MACE-MPA-0 (machine-learned potential) predicts that SrSi4O9 (C2) (remark: without LO-TO splitting) has a highest optical phonon frequency at Γ of 994 1/cm.

SevenNet-0 (machine-learned potential) gives MoSiC2 (P-4m2) (P = 2.5 GPa) (remark: without LO-TO splitting) a highest optical phonon frequency at Γ of 697 1/cm.

Stillinger-Weber (force field) predicts that ordered Cd0.8Hg0.2S0.2Te0.8 (R3m) (remark: without LO-TO splitting) has a highest optical phonon frequency at Γ of 331 1/cm.

AM05 gives InLiO2 (P63/mmc) (remark: without LO-TO splitting) a highest optical phonon frequency at Γ of 889 1/cm.